rutile magnesium difluoride in P42/mnm, Ar in an interstitial position (Ar_i) by DD-RSH-CAM (remark: the guest may have taken a host atom's site; this charge state isn't settled) -> nearest-neighbour Ar–F distance, charge state +2 2.24 Å, nearest-neighbour Ar–Mg distance, charge state +1 2.35 Å
rhombohedral aluminum trifluoride, Ar in an interstitial position (Ar_i) by DD-RSH-CAM (remark: this charge state isn't settled) -> nearest-neighbour Ar–F distance, charge state +2 2.18 Å, nearest-neighbour Ar–F distance, charge state +1 2.00 Å, nearest-neighbour Ar–F distance, charge state 0 2.45 Å